{"formula": "ordered In0.75Ga0.25Te", "sg": "I422, no. 97", "xc": "LDA", "remark": "doubtful: it includes the strain energy of another functional's geometry", "ΔH_mix relative to InTe (I4/mcm) and GaTe (I4/mcm) [meV per atom]": 27.12}
{"formula": "ordered In0.25Ga0.75Te", "sg": "I-42m, no. 121", "xc": "PBEsol", "remark": "doubtful: it includes the strain energy of another functional's geometry", "ΔH_mix relative to InTe (I4/mcm) and GaTe (I4/mcm) [meV per atom]": 24.68}
{"formula": "ordered In0.5Ga0.5Te", "sg": "I222, no. 23", "xc": "PBE", "remark": "doubtful: the cell and its end members may not have kept one structure", "ΔH_mix relative to InTe (I4/mcm) and GaTe (I4/mcm) [meV per atom]": 7.066}